crystal; symmetry; system; functional; distance between I and its nearest neighbor Ge in the +1 charge state [Å]; distance of the I atom from the lattice site, charge +1 [Å]; distance between I and its nearest neighbor Ge in the -1 charge state [Å]; distance of the I atom from the lattice site, charge -1 [Å]
cristobalite-like germanium diselenide; I-42d; point defect I_Se; HSE; 2.67; 0.05; 2.50; 0.16
ordered GeSe0.25S0.75; P-1; point defect I_Se, alloy with an ordered atomic arrangement; HSE; 2.80; 0.05; 2.74; 0.09